Compound & System & Theory & Remark & Result \\
\hline
an isolated pair of neutral Hg and Tl atoms & lowest electronic state found, the interaction energy over the bare nuclei's repulsion & scalar-relativistic r²SCAN & not checked against measurements & V(r)/[Z₁Z₂e²/(4πε₀r)] at a separation of 1 Å 0.00437; V(r)/[Z₁Z₂e²/(4πε₀r)] at a separation of 1.1 Å 0.00311 \\
isolated system of one neutral titanium atom and one neutral manganese atom & Φ = V/V$_C$, with V$_C$ the bare-nucleus Coulomb repulsion, lowest electronic state found & scalar-relativistic r²SCAN & not checked against measurements & V(r)/[Z₁Z₂e²/(4πε₀r)] at a separation of 0.5 Å 0.0648; V(r)/[Z₁Z₂e²/(4πε₀r)] at a separation of 0.6 Å 0.0400; V(r)/[Z₁Z₂e²/(4πε₀r)] at a separation of 0.7 Å 0.0246 \\
isolated system of one neutral cobalt atom and one neutral niobium atom & Φ = V/V$_C$, with V$_C$ the bare-nucleus Coulomb repulsion, lowest electronic state found & scalar-relativistic r²SCAN & not checked against measurements & V(r)/[Z₁Z₂e²/(4πε₀r)] at a separation of 0.25 Å 0.176; V(r)/[Z₁Z₂e²/(4πε₀r)] at a separation of 0.3 Å 0.137; V(r)/[Z₁Z₂e²/(4πε₀r)] at a separation of 0.35 Å 0.106; V(r)/[Z₁Z₂e²/(4πε₀r)] at a separation of 0.4 Å 0.0847; V(r)/[Z₁Z₂e²/(4πε₀r)] at a separation of 0.45 Å 0.0681; V(r)/[Z₁Z₂e²/(4πε₀r)] at a separation of 0.5 Å 0.0552 \\
isolated system of one neutral cobalt atom and one neutral gold atom & Φ = V/V$_C$, with V$_C$ the bare-nucleus Coulomb repulsion, lowest electronic state found & scalar-relativistic r²SCAN & not checked against measurements; r2SCAN's free Co atom has a configuration that isn't the lowest in CCSD(T) & V(r)/[Z₁Z₂e²/(4πε₀r)] at a separation of 1 Å 0.00522; V(r)/[Z₁Z₂e²/(4πε₀r)] at a separation of 1.1 Å 0.00361; V(r)/[Z₁Z₂e²/(4πε₀r)] at a separation of 1.2 Å 0.00249; V(r)/[Z₁Z₂e²/(4πε₀r)] at a separation of 1.3 Å 0.00170; V(r)/[Z₁Z₂e²/(4πε₀r)] at a separation of 1.4 Å 0.00113; V(r)/[Z₁Z₂e²/(4πε₀r)] at a separation of 1.5 Å 0.000734 \\
isolated system of one neutral boron atom and one neutral osmium atom & Φ = V/V$_C$, with V$_C$ the bare-nucleus Coulomb repulsion, lowest electronic state found & scalar-relativistic r²SCAN & not checked against measurements & V(r)/[Z₁Z₂e²/(4πε₀r)] at a separation of 0.2 Å 0.221; V(r)/[Z₁Z₂e²/(4πε₀r)] at a separation of 0.25 Å 0.169; V(r)/[Z₁Z₂e²/(4πε₀r)] at a separation of 0.3 Å 0.132; V(r)/[Z₁Z₂e²/(4πε₀r)] at a separation of 0.35 Å 0.105; V(r)/[Z₁Z₂e²/(4πε₀r)] at a separation of 0.4 Å 0.0831; V(r)/[Z₁Z₂e²/(4πε₀r)] at a separation of 0.45 Å 0.0665 \\
an isolated pair of neutral N and Al atoms & lowest electronic state found, the interaction energy over the bare nuclei's repulsion & scalar-relativistic r²SCAN & not checked against measurements & V(r)/[Z₁Z₂e²/(4πε₀r)] at a separation of 0.3 Å 0.224; V(r)/[Z₁Z₂e²/(4πε₀r)] at a separation of 0.35 Å 0.181; V(r)/[Z₁Z₂e²/(4πε₀r)] at a separation of 0.4 Å 0.147; V(r)/[Z₁Z₂e²/(4πε₀r)] at a separation of 0.45 Å 0.119; V(r)/[Z₁Z₂e²/(4πε₀r)] at a separation of 0.5 Å 0.0969; V(r)/[Z₁Z₂e²/(4πε₀r)] at a separation of 0.6 Å 0.0664 \\
isolated system of one neutral niobium atom and one neutral indium atom & Φ = V/V$_C$, with V$_C$ the bare-nucleus Coulomb repulsion, lowest electronic state found & scalar-relativistic r²SCAN & not checked against measurements & V(r)/[Z₁Z₂e²/(4πε₀r)] at a separation of 2.4 Å -0.000107 \\
isolated system of one neutral iron atom and one neutral hafnium atom & Φ = V/V$_C$, with V$_C$ the bare-nucleus Coulomb repulsion, lowest electronic state found & scalar-relativistic r²SCAN & not checked against measurements & V(r)/[Z₁Z₂e²/(4πε₀r)] at a separation of 0.3 Å 0.114; V(r)/[Z₁Z₂e²/(4πε₀r)] at a separation of 0.35 Å 0.0883; V(r)/[Z₁Z₂e²/(4πε₀r)] at a separation of 0.4 Å 0.0681; V(r)/[Z₁Z₂e²/(4πε₀r)] at a separation of 0.45 Å 0.0531; V(r)/[Z₁Z₂e²/(4πε₀r)] at a separation of 0.5 Å 0.0420; V(r)/[Z₁Z₂e²/(4πε₀r)] at a separation of 0.6 Å 0.0270 \\